Calculated properties

1. MoO4Ta [P-421m]: r²SCAN+U theoretical density 7.86 g/cm^3
2. Al2VBO6 [Pnma]: r²SCAN+U V/N 9 Å³/atom